Computed values

[HSE06] ordered In0.75Ga0.25P0.75Sb0.25 [Amm2]: calculated largest Eg near the Fermi energy = 0.866 eV, calculated highest occupied to lowest unoccupied eigenvalue gap = 0.866 eV